DFT results

crystal; system; theory; remark; C_Q(⁶⁷Zn) [MHz]
low-density amorphous InGaZnO₄ (5.53 g/cm³); "Zn atom (bonded to 4 O; 2.42 Å from the defect) at interstitial H (charge -1; as a hydroxyl; nearest metals Zn at 2.3 Å, Zn at 2.4 Å, Ga at 3.0 Å, In at 3.0 Å and Zn at 3.0 Å)"; LAK on r2SCAN geometries; "such values missed their lab check; a learned potential made the glass; metals trap two of the electrons, and in HSE06 such forms are almost never as stable as charge +1; includes a lasting rearrangement of the glass; the sign means little, as η is near 1"; 3.8